Simulation summary

At the r²SCAN level, Nb3N2 in R-3c, #167 shows a transition temperature T_c calculated with μ* set to 0.10 of 11 K and a transition temperature T_c calculated with μ* set to 0.16 of 5.6 K. At the PBEsol + SOC level, L12 TiPt3 in Pm-3m, #221 shows a transition temperature T_c calculated with μ* set to 0.10 of 0.00 K and a transition temperature T_c calculated with μ* set to 0.16 of 0.00 K. At the PBEsol + SOC level, Y2Au3GaAl4 in P-4m2, #115 shows a transition temperature T_c calculated with μ* set to 0.10 of 0.62 K and a transition temperature T_c calculated with μ* set to 0.16 of 0.12 K. According to PBEsol + SOC, VWMo2 in Fm-3m has a transition temperature T_c calculated with μ* set to 0.10 of 0.00 K and a transition temperature T_c calculated with μ* set to 0.16 of 0.00 K. At the r²SCAN level, Cr3Si-type Nb3Si shows a transition temperature T_c calculated with μ* set to 0.10 of 28 K and a transition temperature T_c calculated with μ* set to 0.16 of 22 K. According to PBEsol + SOC, HfAg in P4/nmm has a transition temperature T_c calculated with μ* set to 0.10 of 0.00 K and a transition temperature T_c calculated with μ* set to 0.16 of 0.00 K. At the PBEsol + SOC level, ThRh2B2C in I4/mmm, #139 shows a transition temperature T_c calculated with μ* set to 0.10 of 0.00 K and a transition temperature T_c calculated with μ* set to 0.16 of 0.00 K. At the r²SCAN level, SrLa2Ag3 in P4/mmm, #123 shows a transition temperature T_c calculated with μ* set to 0.10 of 1.5 K and a transition temperature T_c calculated with μ* set to 0.16 of 0.61 K. According to r²SCAN, Ti3Mo3Ge2Si in P-62m, #189 has a transition temperature T_c calculated with μ* set to 0.10 of 18 K and a transition temperature T_c calculated with μ* set to 0.16 of 13 K. According to r²SCAN, LaAl4 in I4/mmm, #139 has a transition temperature T_c calculated with μ* set to 0.10 of 2.3 K and a transition temperature T_c calculated with μ* set to 0.16 of 0.75 K. According to PBEsol + SOC, TaPt3 in Pmmn has a transition temperature T_c calculated with μ* set to 0.10 of 0.39 K and a transition temperature T_c calculated with μ* set to 0.16 of 0.00 K. According to r²SCAN, AlB2-type MgB2 in P6/mmm has a transition temperature T_c calculated with μ* set to 0.10 of 21 K and a transition temperature T_c calculated with μ* set to 0.16 of 10 K. According to r²SCAN, La4Pd12Cu in Im-3m, #229 has a transition temperature T_c calculated with μ* set to 0.10 of 0.00 K and a transition temperature T_c calculated with μ* set to 0.16 of 0.00 K. According to r²SCAN, Ni2AuGe4 in R-3m, #166 has a transition temperature T_c calculated with μ* set to 0.10 of 0.49 K and a transition temperature T_c calculated with μ* set to 0.16 of 0.00 K. At the r²SCAN level, ZnAl3 in R-3m, #166 shows a transition temperature T_c calculated with μ* set to 0.10 of 1.5 K and a transition temperature T_c calculated with μ* set to 0.16 of 0.29 K. According to r²SCAN, CaZnGa3 in I-4m2, #119 has a transition temperature T_c calculated with μ* set to 0.10 of 0.15 K and a transition temperature T_c calculated with μ* set to 0.16 of 0.00 K.